DFT results

* MgV10Cu7 (Amm2), (001) surface: RPBE (remark: on the MgCu side of (001), C next to Cu, O to Mg) activation barrier Ea for CO2(ads) dissociation calculated with the RPBE functional 0.91 eV, RPBE transition-state energy for CO2 dissociation 0.20 eV
* low-temperature V3O5: r2SCAN+U formation energy from the elements -2.52 eV atom⁻¹ [measured: formation enthalpy -2.5168 eV/atom (298 K)]
* Rb2KRh2I9 (P-3m1): vdW-DF-cx mass density 4.96 g/cm3, signed distance to the hull of all other phases (positive above) 28 meV per atom
* Ba2CeOsO6 (Fm-3m): DFT-r2SCAN volume per atom 15.1 Å³ per atom
* CaBePF (P4/nmm): derived from a search for surface states (r2SCAN) surface-to-bulk band gap ratio (semilocal DFT) 95 %
* SrPbS2 (R-3m): derived from a search for surface states (r2SCAN+rVV10) (remark: may differ on a face or cut of like energy) surface-to-bulk band gap ratio (semilocal DFT) 100 %
* AlRhF6 (P21/c): DFT-r2SCAN formation energy from the elements -2.82 eV atom⁻¹
* Tl3Y5O12 (P63mc): DFT-HSE06 formation energy from the elements -2.51 eV atom⁻¹
* Y3Ir12Si8 (P6/mmm): a learned potential, on a structure that the potential relaxed and DFT didn't V_MLIP (MLIP-relaxed geometry, not DFT-relaxed) 16.56 Å³ per atom, MLFF formation energy E_form of the MLFF-optimised structure without DFT re-optimisation -0.713 eV atom⁻¹, ΔE_MLIP vs. competing phases (MLIP-relaxed, not DFT-relaxed) 231 meV per atom
* Ta3CrC4 (Pm-3m): DFT-r2SCAN mass density 12.40 g/cm3, signed distance to the hull of all other phases (positive above) 2 meV per atom, cohesive energy (E_coh) 7.71 eV atom⁻¹, density of states at the Fermi energy 0.27 per eV per atom
* TlInF4 (P21/m): DFT-HSE06 computed band gap Eg 4.44 eV
* PrNi4B (P6/mmm): DFT-r2SCAN volume per atom 12.8 Å³ per atom
* Bi2O3 (P4/nmm), start: r²SCAN: G0W0@r2SCAN min. Eg^dir (G0W0, r2SCAN start) 1.53 eV, energy of the minimum direct gap above Eg in r²SCAN-based G₀W₀ 0.51 eV [measured: Bi2O3 (β, tetragonal, P-421c): band gap 2.58 eV]
* inverse perovskite La3SnN: DFT-r2SCAN shear modulus 44 GPa, modulus of elasticity 111 GPa
* C15b HfNi5: DFT-r2SCAN mass density 10.81 g/cm3, signed distance to the hull of all other phases (positive above) 19 meV per atom, cohesive energy (E_coh) 5.25 eV atom⁻¹, density of states at the Fermi energy 0.71 per eV per atom
* AlAs (Pbca): DFT-HSE06 computed lowest direct bandgap 2.71 eV, computed Eg^SOC 2.34 eV [measured: AlAs (F-43m): band gap 2.13 eV (indirect); AlAs (cubic, F-43m): smallest direct gap 2.95 eV]
* Sn4Se3S5 (R3m), element: S, temperature: 600, vacancies: 2: PET-MAD, by classical dynamics (remark: an upper limit) log10 of the S tracer diffusion coefficient (or its upper bound) at 600 K with 2% S vacancies, from MD with a universal interatomic potential -8.33 cm²/s, log₁₀ S-ion conductivity (or upper bound) at 600 K with 2% S vacancies from MD with a universal interatomic potential -3.03 S/cm
* Be2SiC2 (Pmm2): DFT-r2SCAN formation energy from the elements -0.26 eV atom⁻¹
* Ba4Zr3TiS12 (P21/c): r2SCAN+rVV10 mass density 4.30 g/cm3, signed distance to the hull of all other phases (positive above) 18 meV per atom, cohesive energy (E_coh) 5.52 eV atom⁻¹
* CuBeP (F-43m): HSEsol computed lowest direct bandgap 2.27 eV, mass density 4.60 g/cm3, signed distance to the hull of all other phases (positive above) 72 meV per atom
* K3SbSe3 (P213), (100) face: r2SCAN+rVV10 surface formation energy 0.31 J m-2
* AgGaSi3H2Br3 (C2/m), carriers: holes: HSE06 with spin-orbit coupling where it matters, at 300 K HSE06 density-of-states hole mass mdh 1.22 mₑ
* RbBaTa2Nb3O9 (P4mm): DFT-r2SCAN formation energy from the elements -2.73 eV atom⁻¹
* CuTe (P3m1), (0001) face: r2SCAN+rVV10 surface formation energy 0.26 J m-2